| Compound | System | Functional | Work of adhesion to Ni(111) by a learned potential, on a structure that it relaxed and DFT didn't [J/m²] |
|---|---|---|---|
| epsilon-Ti₂N | partner: Ni(111), face: (1 0 0) | a learned potential, on a structure that it relaxed and DFT didn't | 3.48 |